DFT results

harmonic transition-state theory on r²SCAN+rVV10//rev-vdW-DF2 gives CH3C(CH)CH(a) → CH3CCH(a) + CH(a) on the molybdenum (321) surface (remark: the same calculation in rev-vdW-DF2 missed its lab check on barriers) a log10(k_f/s⁻¹) at 200 °C of 5.6, a log10(k_f/s⁻¹) at 300 °C of 6.9, a log10(k_f/s⁻¹) at 400 °C of 7.8 and a lg(k_rev/s⁻¹) at 300 °C, site-normalised, unit coverages of 0.8. harmonic transition-state theory on rev-vdW-DF2 predicts that Me-amd* + H2O* → HMe-amd* + OH* on the Ru(10-11) surface (HMe-amd: N,N'-dimethylacetamidine, Me-amd: N,N'-dimethylacetamidinate) (remark: this method missed its lab check on barriers) has a log10 k_fwd (s⁻¹ per site, unit coverages) at 200 °C of 6.6, a log10 k_fwd (s⁻¹ per site, unit coverages) at 300 °C of 7.3, a log10 k_fwd (s⁻¹ per site, unit coverages) at 400 °C of 7.9 and a lg(k_rev/s⁻¹) at 300 °C, site-normalised, unit coverages of 6.2.